* Ta2N [P-3m1], Se substituting for N, 1 in 9: PW91 (remark: doubtful: it includes the strain energy of another functional's geometry) substitution energy E$_{sub}$ 5.36 eV
* WTaSe$_{4}$ [P-6m2, No. 187], Cl dopant on a Se site (next to 3 W), (0001)-oriented, in-plane biaxial strain of +0.5%, 1 of 16 sites doped: SevenNet-l3i5 (machine-learned potential) (remark: doubtful: it includes the strain energy of another functional's geometry) substitution energy E$_{sub}$ 0.31 eV
* CuPt-ordered In$_{2}$AsSb, Sn dopant on a Sb site, sublattice concentration 1/7: DFT (r2SCAN) substitution energy E$_{sub}$ 1.00 eV
* MoW$_{3}$Si$_{8}$ [Pmmm, No. 47], Al dopant on a Si site (next to 5 Si and 5 W), sublattice concentration 1/16: rev-vdW-DF2 (remark: doubtful: it includes the strain energy of another functional's geometry) substitution energy E$_{sub}$ 0.05 eV